Calculated properties

PBEsol run on Ti2TaMo3 (P3m1) finished: intrinsic resistivity at 300 K = 23.7 μΩ·cm
r2SCAN run on Sc2SbTe (P4/mmm) finished: intrinsic resistivity at 300 K = 26.7 μΩ·cm
PBEsol run on La2PSe (R-3m) finished: intrinsic resistivity at 300 K = 18.8 μΩ·cm
r2SCAN run on Ti4WIn3 (P4/mmm) finished: intrinsic resistivity at 300 K = 85.8 μΩ·cm
r2SCAN run on Sc2ZrMg (Pmm2) finished: intrinsic resistivity at 300 K = 114.3 μΩ·cm
r2SCAN run on ordered Mg0.5Zn0.5Au (P4/mmm) finished: intrinsic resistivity at 300 K = 8.0 μΩ·cm
r2SCAN run on MoRh2 (Cmcm), fixed MoPd2 cell finished: intrinsic resistivity at 300 K = 31.4 μΩ·cm
r2SCAN run on Ca2Ga3Zn (Cm) finished: intrinsic resistivity at 300 K = 28.9 μΩ·cm
PBEsol run on TiTaSi2 (Immm) finished: intrinsic resistivity at 300 K = 25.7 μΩ·cm
PBEsol run on LaYGaIn (F-43m) finished: intrinsic resistivity at 300 K = 31.1 μΩ·cm
r2SCAN run on LaYS2 (R-3m) finished: intrinsic resistivity at 300 K = 21.0 μΩ·cm
r2SCAN run on NbTiGe2 (P2/m), on the lattice of HfTiGe2 finished: intrinsic resistivity at 300 K = 50.2 μΩ·cm
PBEsol run on Ba4Au (Pm-3m) (remark: doubtful) finished: intrinsic resistivity at 300 K = 45.3 μΩ·cm
r2SCAN run on MgY2Cu (P4/mmm) (remark: doubtful) finished: intrinsic resistivity at 300 K = 31.1 μΩ·cm
r2SCAN run on YCu2Zn3 (P6/mmm) finished: intrinsic resistivity at 300 K = 14.5 μΩ·cm
r2SCAN run on W2Ru5Ag (Amm2) finished: intrinsic resistivity at 300 K = 32.5 μΩ·cm
r2SCAN run on Mo2C (P-3m1), fixed Ta2C cell finished: intrinsic resistivity at 300 K = 20.3 μΩ·cm; vs experiment: unstrained Mo2C (phase not stated): resistivity = 96 μΩ cm
PBEsol run on ZnZr (P4/nmm) finished: intrinsic resistivity at 300 K = 31.5 μΩ·cm
r2SCAN run on LuZrN2 (R-3m) finished: intrinsic resistivity at 300 K = 14.4 μΩ·cm
r2SCAN run on alpha-VIr finished: intrinsic resistivity at 300 K = 18.0 μΩ·cm
PBEsol run on TiAuIn2 (P4/mmm) finished: intrinsic resistivity at 300 K = 20.0 μΩ·cm
PBEsol run on TaW2MoP4 (Amm2) finished: intrinsic resistivity at 300 K = 20.5 μΩ·cm
PBEsol run on Mg6IrAg2 (P-3m1), fixed Mg6IrRh2 cell finished: intrinsic resistivity at 300 K = 6.6 μΩ·cm
r2SCAN run on W4Ag (I4/m) finished: intrinsic resistivity at 300 K = 37.8 μΩ·cm